Simulation summary

ωB97M-V//r2SCAN+rVV10 predicts that the reaction Si-H* + Hf(MeCp)2Me2 → Si-Hf(MeCp)2Me* + CH4 (Hf(MeCp)2Me2 = dimethylbis(methylcyclopentadienyl)hafnium) on Si(100)-(2×1):H with one H per dimer atom (1.18 nm² surface unit cell) (remark: r2SCAN+rVV10 missed its lab check on barriers) has a transition-state energy (relative to the separated reactants) of 0.50 eV. LAK on r2SCAN geometries predicts that an In atom (with a share of the trapped electrons; neighbours O at 2.22, 2.28, 2.29 and 2.44 Å; nearest metal Zn at 2.57 Å; 2.66 Å from the defect) at interstitial H (charge -1; as a hydroxyl; nearest metals Ga at 2.4 Å, In at 2.4 Å, Zn at 2.4 Å, In at 2.7 Å and Ga at 3.4 Å) in non-crystalline InGaZnO$_4$ formed by cooling at 3 kelvin per picosecond (remark: such values missed their lab check, which had only other elements; a learned potential made the glass; metals trap two of the electrons, and in HSE06 such forms are almost never as stable as charge +1; includes a lasting rearrangement of the glass) has a quadrupole coupling C_Q of ¹¹⁵In of -289 MHz and a field-gradient asymmetry η of 0.19. HSE06-D3(BJ)//r2SCAN+rVV10 gives the reaction 2 As (top layer) → As2(g) + a dimer vacancy (desorption of a group V dimer) at the two atoms of one dimer (bare As and bare As) on clean GaAs(001)-(2×4)β2 (top-layer dimer, 2.55 nm² cell) (remark: not checked against measurements; for the first to leave a perfect terrace; no saddle was found) an activation barrier of 3.94 eV. PBEsol gives rutile TiO2 with 1 Al for Ti and 1 F for O in 8 formula units (lowest arrangement found, (110) film clamped to the lattice of MoO2, space group P1, the ideal rutile cell's axes a ≤ b, single domain at 0 K and fixed strain) (remark: the same calculation in r2SCAN+rVV10 missed its lab check; the cell is polar, so this may be a frozen ferroelectric's response; r2SCAN+rVV10 missed a lab check of how strain shifts anatase's soft mode; undoped rutile TiO2 comes out much too soft) a polarization induced by 1 MV/cm (normal to the film, in the softer sense) of 5.24 μC/cm² and an energy density stored at 1 MV/cm (normal to the film, in the softer sense) of 2.70 J/cm³. HSE06 ΔSCF on r2SCAN+rVV10 geometries gives a surface N atom (bonded to 2 H and Si, and to Ga of the adsorbate; donating an H bond to N; level with the adsorbate-free surface's top heavy atom) beside the adsorbed product of the step N-H* + GaEt3 → N-GaEt2* + C2H6 on β-Si$_3$N$_4$ (0001) with surface densities of 6.0 nm⁻² for NH$_2$ and 6.0 nm⁻² for NH (areal coverage of 0.67 per square nanometer) (remark: its lab check passed, but had no case like this; the product may have lower forms) a core-level N 1s binding energy (from the vacuum level of the adsorbate-free surface, calibrated to one measured line) of 402.79 eV and a core-level N 1s binding-energy shift (relative to the substrate's own line) of 2.36 eV. rev-vdW-DF2 gives the Br-transfer step from adsorbed AlBr$_3$ to the Mo(111) surface, AlBr$_3$* → AlBr$_2$* + Br* a Al-Br distance in the transition state (breaking bond) of 3.63 Å, a magnitude of the transition state's imaginary frequency (rigid slab) of 39 cm-1, a net Bader charge on the adsorbate in the transition state of -0.65 e and a zero-point correction to the forward barrier of -0.01 eV. r2SCAN+rVV10//rev-vdW-DF2 predicts that the AlH$_2$(acac)/Rh(111) adsorption system (acac: acetylacetonate) (remark: the same calculation in rev-vdW-DF2 missed its lab check on binding energies; some starts fell apart, so it may be short-lived; the slab's lower magnetic state isn't used) has a harmonic free energy of adsorption at 10 Pa (200 °C) of -1.93 eV, a harmonic free energy of adsorption at 10 Pa (300 °C) of -1.62 eV and a harmonic free energy of adsorption at 10 Pa (400 °C) of -1.32 eV. PBEsol + Boltzmann transport with a constant mean free path predicts that cubic LaRu$_4$Sb$_{12}$ [Im$\bar{3}$] (after r2SCAN structural relaxation) (remark: the same calculation in r2SCAN missed its lab check) has an apparent carrier density from the size of the mean Hall coefficient at 295 K of 0.387 ×10²² cm⁻³ and a Hall mobility at 295 K per nm of mean free path of 4.32 cm²/(V s). ωB97M-V//ωB97X-D3(BJ) gives the gas-phase reaction e + Mo(CO)3(NH3) → CO⁺ + Mo(CO)2(NH3) + 2e (remark: not checked against measurements; a ground state's spin is unsure) a thermochemical threshold energy at 0 K of 16.60 eV. r2SCAN on r2SCAN+rVV10 geometries predicts that the reaction B-N + H2O → B-OH + H-N of one molecule with one B-N bond in amorphous SiBCN (hydrogen content 8 at.%, cell composition Si$_{28}$B$_{24}$N$_{54}$C$_8$H$_{10}$) (representative site, bond length 1.51 Å, first shell of attacked B: 2 N + 1 C, first shell of leaving N: 1 B + 2 Si at 124° and 140° to the bond) (remark: not checked against measurements; the glass is a bond-switching model; this glass's gap and easiest reactions may be those of defects) has an energy of the molecule beside the bond before it reacts (relative to the free gas and the empty glass) of -0.33 eV. r2SCAN+rVV10 predicts that the reaction RuO4 → RuO4 (which only trades O with the surface, and is left with no bond to it) on a-WO$_3$ with 4.1 OH/nm² (W native oxide model) (1.46 nm² surface unit cell) (remark: not checked against measurements; a product has no bond to the surface, and might desorb; one patch of a glass that a learned potential made) has a reaction energy (from the separated reactants to the adsorbed products) of -0.60 eV. r2SCAN ΔSCF on r2SCAN+rVV10 geometries predicts that a surface Ru atom (bonded to H and 9 Ru; 1.2 Å below the adsorbate-free surface's top heavy atom; one of 2 alike) beside intact adsorbed Ta(NMe2)5 on 0.25 ML O(hcp)/Ru(0001)-(2×2) (areal coverage of 0.99 per square nanometer) (remark: its lab check passed, but had no case like this) has a core-level Ru 3d5/2 binding energy (from the Fermi level, calibrated to one measured line) of 279.56 eV, a core-level Ru 3d5/2 binding-energy shift (relative to the substrate's own line) of -0.44 eV, an initial-state part of the Ru 3d5/2 shift (relative to the substrate's own line) of -0.42 eV and a final-state (screening) part of the Ru 3d5/2 shift (relative to the substrate's own line) of -0.02 eV. HSE06 on r2SCAN geometries gives a Zn atom (bonded to 5 O; 2.34 Å from the defect) at interstitial H (charge +1; as a hydroxyl; nearest metals Zn at 2.3 Å, Zn at 2.3 Å, In at 2.6 Å, Ga at 2.8 Å and In at 3.0 Å) in amorphous In-Ga-Zn oxide (In:Ga:Zn = 2:1:1) (remark: such values missed their lab check; a learned potential made the glass) a quadrupole coupling C_Q of ⁶⁷Zn of 8.7 MHz. ωB97M-V//ωB97X-D3(BJ) predicts that the gas-phase ion-pair formation e⁻ + TaMe4 → TaMe3⁺ + CH3⁻ + e⁻ (remark: not checked against measurements; a structure keeps a stray imaginary mode) has a thermochemical threshold energy at 0 K of 9.22 eV. rev-vdW-DF2 predicts that SiF$_2$I(ads) → SiFI(ads) + F(ads) on Si-terminated NiSi$_2$(111) (remark: this method missed its lab check) has an activation barrier from the adsorbed reactant of 0.96 eV. ωB97M-V with measured sublimation enthalpies and rev-vdW-DF2's formation energy of the solid predicts that the reaction 3 IrCl(CO)3(g) + 13/6 Si3H8(g) → Ir3Si5(s) + 3/2 SiCl2(g) + 9 CO(g) + 26/3 H2(g) (remark: this method missed its lab check) has a reaction enthalpy at 298 K of -3.33 eV. HSE06 predicts that carbon incorporated on the oxygen sublattice paired with chlorine incorporated on the oxygen sublattice (C$_\text{O}$–Cl$_\text{O}$) in beta-gallium sesquioxide [C2/m] (most stable configuration of each charge state) (remark: not checked against measurements) has a change in formation energy at a hydrostatic volume change of -1.5% (charge +1, Fermi level at the valence band top) of 268 meV, a change in formation energy at a hydrostatic volume change of +1.5% (charge +1, Fermi level at the valence band top) of -263 meV, a change in formation energy at -2% biaxial strain in the (001) plane (charge +1, Fermi level at the valence band top) of 776 meV, a change in formation energy at +2% biaxial strain in the (001) plane (charge +1, Fermi level at the valence band top) of -621 meV, a change in formation energy at -1% strain under uniaxial stress along [100] (charge +1, Fermi level at the valence band top) of 112 meV and a change in formation energy at +1% strain under uniaxial stress along [100] (charge +1, Fermi level at the valence band top) of -104 meV. B2GP-PLYP-D3(BJ)//ωB97X-D3(BJ) gives the gas-phase dissociation BMe2(StBu) → BMe2 + StBu (remark: not checked against measurements) a bond dissociation energy at 0 K of 4.45 eV. r2SCAN+rVV10 gives the reaction MoOCl4 → MoOCl3* + Cl* on clean (100)-oriented TiN surface (1.16 nm² surface unit cell) (remark: not checked against measurements; other bonds change too) a reaction energy (from the separated reactants to the adsorbed products) of -6.42 eV. ωB97M-V//ωB97X-D3(BJ) gives the gas-phase dissociative ionization e⁻ + CF2=CFCH=CH2 → CH2CHCFCF + F⁺ + 2 e⁻ (parent molecule: 1,1,2-trifluoro-1,3-butadiene) a thermochemical threshold energy at 0 K of 22.99 eV. HSE06-D3//r2SCAN+rVV10 gives neopentane adsorbed on hydroxylated α-Al2O3(0001), with 15.3 bridging OH per nm² (molecular adsorbate, areal density 0.73 nm⁻²) (remark: not checked against measurements) an adsorption energy (negative if bound) of -0.44 eV. RPBE//r2SCAN+rVV10 gives the reaction Hf(OCH3)2* + F* + CH3OH(g) → Hf(OCH3)3* + HF(g) at a top Hf atom (originally bonded to 5 F and 1 O) on amorphous HfO$_2$ with 6.7 F/nm² (surface unit cell of 1.19 nm²) (remark: not checked against measurements; one patch of a glass that a learned potential made; the surface is metastable, as it has a lower form) a reaction energy of the ligand's uptake of 0.27 eV. LAK on r2SCAN geometries gives 0.781 at.% In-substituted Ge (Fd-3m, impurity density 3.4×10²⁰ cm⁻³) (periodic charge-neutral doping, pristine r2SCAN lattice constants, SOC not included, using the L-valley conduction band edge) (remark: not checked against measurements) a dopant scattering potential for holes (rms matrix element times cell volume, between states 0.48 Å⁻¹ apart and 0.28 eV from the band edge) of 81 eV Å³. r2SCAN+rVV10 predicts that P21/c Hf$_{0.5}$Zr$_{0.5}$O$_2$ co-doped with 12.5% Gd and 6.25% Ge on the cation sublattice, charge-compensated by vacancies on 3.12% of O sites (cell and ions relaxed to zero stress, single Hf$_{13}$Zr$_{13}$Gd$_4$Ge$_2$O$_{62}$ SQS cell) has a density of 7.747 g/cm³.